DFT results

CsYCdSe3 in Cmcm, In on Cd's site; r²SCAN+rVV10 with HSE06 band edges; number of unpaired electrons per defect of charge +1 0.00; number of unpaired electrons per defect of charge 0 1; number of unpaired electrons per defect of charge -1 0.00
ordered Mg0.4Cd0.6Se in I-4m2, no. 119, Se on the Cd site (SeCd), Wyckoff position 2a (0, 0, 0); r²SCAN+rVV10 with HSE06 band edges (remark: further charges may be stable); number of unpaired electrons per defect of charge +2 0.00; number of unpaired electrons per defect of charge +1 1; number of unpaired electrons per defect of charge 0 0.00; number of unpaired electrons per defect of charge -2 0.00
HfS2 in R-3m, no. 166, Ta on the Hf site (TaHf); r²SCAN+rVV10 with HSE06 band edges (remark: further charges may be stable); number of unpaired electrons per defect of charge +1 0.00; number of unpaired electrons per defect of charge 0 1
La(CN2)Cl in P21/m, interstitial La; r²SCAN with HSE06 band edges; number of unpaired electrons per defect of charge +3 0.00; number of unpaired electrons per defect of charge +2 1; number of unpaired electrons per defect of charge +1 0.00; number of unpaired electrons per defect of charge 0 1
CaV2O6 in C2/m, no. 12, Mo on the vanadium site (Mo_V); r²SCAN with HSE06 band edges; number of unpaired electrons per defect of charge +1 0.00; number of unpaired electrons per defect of charge 0 1
La3ZnAlS7 in P63, no. 173, vacancy on the Zn sublattice (VZn); r²SCAN with HSE06 band edges; number of unpaired electrons per defect of charge +2 0.00; number of unpaired electrons per defect of charge +1 1; number of unpaired electrons per defect of charge 0 0.00; number of unpaired electrons per defect of charge -2 0.00
ScAlCO in P63mc, no. 186, Zr on the Sc site (ZrSc); r²SCAN with HSE06 band edges; number of unpaired electrons per defect of charge +1 0.00; number of unpaired electrons per defect of charge 0 1
AgMg2GaS4 in I-42m, no. 121, Mn on the Mg site (MnMg); r²SCAN with HSE06 band edges (remark: Its formation energy is below zero at every Fermi level, so either the crystal takes up this defect in bulk, or a competing phase that would limit it isn't listed); number of unpaired electrons per defect of charge +1 4; number of unpaired electrons per defect of charge 0 5
Sr7Hf(BO3)6 in R-3, no. 148, Hf on the Sr site (HfSr), Wyckoff position 3a (0, 0, 0); r²SCAN with HSE06 band edges; number of unpaired electrons per defect of charge +2 0.00; number of unpaired electrons per defect of charge +1 1; number of unpaired electrons per defect of charge 0 0.00
Mg4CdS5 in I-4m2, Mg on Cd's site; r²SCAN with HSE06 band edges; number of unpaired electrons per defect of charge +1 1; number of unpaired electrons per defect of charge 0 0.00
chalcopyrite InGaP2 in I-42d, P on In's site; r²SCAN with HSE06 band edges; number of unpaired electrons per defect of charge +2 0.00; number of unpaired electrons per defect of charge +1 1; number of unpaired electrons per defect of charge 0 0.00; number of unpaired electrons per defect of charge -1 1
c-Zr3N4 in I-43d, no. 220, N interstitial (N_i); r²SCAN with HSE06 band edges (remark: further charges may be stable); number of unpaired electrons per defect of charge +1 0.00; number of unpaired electrons per defect of charge 0 1; number of unpaired electrons per defect of charge -1 0.00
Mg2SiSe4 in Pnma, Co on Mg's site, site 4a at 0 0 0; r²SCAN with HSE06 band edges; number of unpaired electrons per defect of charge +1 0.00; number of unpaired electrons per defect of charge 0 3; number of unpaired electrons per defect of charge -1 2
ordered Mg0.5Zn0.5Se in I-42d, no. 122, Zn on the Se site (ZnSe); r²SCAN+rVV10 with HSE06 band edges (remark: further charges may be stable); number of unpaired electrons per defect of charge +4 0.00; number of unpaired electrons per defect of charge +2 0.00; number of unpaired electrons per defect of charge +1 1; number of unpaired electrons per defect of charge 0 0.00; number of unpaired electrons per defect of charge -1 1
SrLaGaO4 in I4mm, O vacancy, site 4b at 0 0.5 0.15; r²SCAN with HSE06 band edges (remark: further charges may be stable); number of unpaired electrons per defect of charge +2 0.00; number of unpaired electrons per defect of charge +1 1; number of unpaired electrons per defect of charge 0 0.00
Ba3MgNb2O9 in P-3m1, no. 164, Al on the Mg site (AlMg); r²SCAN with HSE06 band edges (remark: further charges may be stable); number of unpaired electrons per defect of charge +1 0.00; number of unpaired electrons per defect of charge 0 1
ordered Mg0.5Cd0.5O in R-3m, no. 166, Li on the Mg site (LiMg); r²SCAN with HSE06 band edges; number of unpaired electrons per defect of charge +1 0.00; number of unpaired electrons per defect of charge 0 1; number of unpaired electrons per defect of charge -1 0.00
BeCdSi2P4 in I-4, P on Si's site, site 2d at 0 0.5 0.75; r²SCAN with HSE06 band edges (remark: further charges may be stable); number of unpaired electrons per defect of charge +1 0.00; number of unpaired electrons per defect of charge 0 1
Ba2SrWO6 in R-3, no. 148, F on the O site (FO); r²SCAN with HSE06 band edges (remark: further charges may be stable); number of unpaired electrons per defect of charge +1 0.00; number of unpaired electrons per defect of charge 0 1
CaAl2O4 in P21/m, no. 11, vacancy on the Ca sublattice (VCa); r²SCAN with HSE06 band edges; number of unpaired electrons per defect of charge -1 1; number of unpaired electrons per defect of charge -2 0.00
Li3P7 in P212121, no. 19, Ge on the P site (GeP), Wyckoff position 4a (0.03, 0.94, 0.57); r²SCAN with HSE06 band edges (remark: further charges may be stable); number of unpaired electrons per defect of charge 0 1; number of unpaired electrons per defect of charge -1 0.00
MgZn4S5 in P3m1, N on S's site, site 1a at 0 0 0.13; r²SCAN with HSE06 band edges (remark: further charges may be stable); number of unpaired electrons per defect of charge 0 1; number of unpaired electrons per defect of charge -1 0.00
Zn2SiO4 in I-42d, no. 122, vacancy on the Si sublattice (VSi); r²SCAN with HSE06 band edges (remark: further charges may be stable); number of unpaired electrons per defect of charge +3 1; number of unpaired electrons per defect of charge +2 0.00; number of unpaired electrons per defect of charge +1 1; number of unpaired electrons per defect of charge 0 0.00; number of unpaired electrons per defect of charge -2 0.00; number of unpaired electrons per defect of charge -3 1
K2LiAlP2 in Ibam, no. 72, C on the P site (CP); r²SCAN with HSE06 band edges; number of unpaired electrons per defect of charge +1 2; number of unpaired electrons per defect of charge 0 1; number of unpaired electrons per defect of charge -1 0.00